## Ti3S2Br6 (space group P-3m1), double counting: following, kelvin: 600
PBEsol+DMFT at 600 K results
DMFT magnetic-ion character of the band-edge states (lesser of the two edge values, 0 if there is no gap or a broad band defines it): 0.0 %

## SrCrCl4 (space group I4/mcm), double counting: following, kelvin: 600
PBEsol+DMFT at 600 K results
DMFT magnetic-ion character of the band-edge states (lesser of the two edge values, 0 if there is no gap or a broad band defines it): 77 %
DMFT lasting moment m averaged over the Cr sites: 4.0 Bohr magnetons